Computed values

Within r2SCAN meta-GGA, BePb4SSe4 (space group R3m) is found to have a mass per unit volume of 6.099 g/cm^3, an average distance from each atom to its closest neighbor of 2.648 Å, an a of 3.959 Å, a c of 71.36 Å and a ⟨d⟩ from the Pb site to its 4 NNs of 2.995 Å.